{"formula": "NiPdZn10", "sg": "Imm2, No. 44", "case": "+2.25% [010] uniaxial strain", "xc": "MACE-MPA-0 (machine-learned potential)", "E(ε) − E(0) [meV per atom]": 2.048, "uniaxial stress (+ tensile, − compressive) [GPa]": 2.017}
{"formula": "Lu2SnO", "sg": "P4/nmm", "case": "+3% uniaxial strain along [110]", "xc": "SevenNet-l3i5 (machine-learned potential)", "E(ε) − E(0) [meV per atom]": 8.648, "uniaxial stress (+ tensile, − compressive) [GPa]": 4.482}
{"formula": "SnCd3STe3", "sg": "P3m1, No. 156", "case": "under biaxial strain of -1.6% in the (11-20) plane", "xc": "SevenNet-0 (machine-learned potential)", "E(ε) − E(0) [meV per atom]": 1.482, "average in-plane stress (tensile positive) [GPa]": -0.418}
{"formula": "Li6UO6", "sg": "R-3m, No. 166", "case": "under biaxial strain of +2% in the (0001) plane", "xc": "r2SCAN+D4", "E(ε) − E(0) [meV per atom]": 5.272, "average in-plane stress (tensile positive) [GPa]": 3.630}